First-principles data

SiH3SiH2 adsorbed on (112)-oriented, Si-terminated tetragonal WSi2 after predeposition of 9.6 Si atoms per nm², 1.24 nm² cell
functional: rev-vdW-DF2
remark: this method missed its lab check on clean surfaces; the surface itself rearranges
reaction energy of formation from gaseous SiH4 and gaseous H2: -0.90 eV
adsorption energy difference from the bare surface (positive if weaker): 0.06 eV

GaF3(01-12) at its fivefold site, ligand transfer F* + Al(C2H5)3 → C2H5* + AlF(C2H5)2, which hands C2H5 to a top Ga atom (originally bonded to 5 F), 2.01 nm² cell
functional: transition-state theory on HSE06-D3(BJ)//r2SCAN+rVV10
remark: r2SCAN+rVV10 missed its lab check on barriers; a lower path may exist; the products lie above the transition state
log10 k_ads→TS (s⁻¹) at 150 °C, adsorbed state as reactant: 6.2
log10 k_ads→TS (s⁻¹) at 250 °C, adsorbed state as reactant: 7.4
log10 k_ads→TS (s⁻¹) at 350 °C, adsorbed state as reactant: 8.2

rutile TiO2, Pd replacing Ti, charge -1, spin 1/2, about D2h symmetry
functional: PBEsol on HSE06 geometries
summed spin population Σρ(O): 0.23 electrons
summed spin population Σρ(Pd): 0.49 electrons
summed spin population Σρ(Ti): 0.28 electrons

β-Si3N4(0001) with 6.0 NH and 6.0 Si-H per nm², etch step (*N)2(*NH)SiH + HCl(g) → (*N)(*NH)SiHCl + *NH (HCl breaking the Si-N back bond (to *N)), 1.50 nm² cell
functional: r2SCAN+rVV10
Si-Cl distance at the transition state (a bond that the reaction forms): 2.22 Å
N-H distance at the transition state (a bond that the reaction forms): 1.02 Å
scissile Cl–H bond length in the transition structure: 3.77 Å
scissile Si–N bond length in the transition structure: 2.50 Å